DFT results

At the TPSSh level, C2BiO3 (C2/m) shows a calculated Eg^dir of 3.481 eV.
According to HSE06, K2PdS2 (Immm) has a calculated Eg^dir of 2.859 eV.
According to BEEF-vdW, Mg2ZnC3N6 (C2/m) (at 4 GPa) has a calculated Eg^dir of 3.246 eV.
According to DD-RSH-CAM, In2P2S2Te5Se (P1) (+0.5% uniaxial strain along [010]) has a calculated Eg^dir of 1.542 eV.
According to PBEsol, LaScF6 (Fm-3m) (on the lattice of LaGaF6) has a calculated Eg^dir of 7.404 eV.
At the HSE06 level, MgAlSiN3 (P2_1) shows a calculated Eg^dir of 5.821 eV.
At the HSE06 level, In5AsSb4 (R3m) (on the lattice of Ga5AsSb4) shows a calculated Eg^dir of 0.346 eV.
At the HSE06 level, Ga7PSb6 (I-4m2) shows a calculated Eg^dir of 0.723 eV.